DFT results

compound & symmetry & system & theory & remark & calculated VBM–CBM gap [eV] \\
\hline
Sr2Ag2PSb & #187 & +4.5% biaxial strain in the (10-10) plane, other dimensions held & DFT (r2SCAN) & doubtful: so small a gap may close between the k-points & 0.04 \\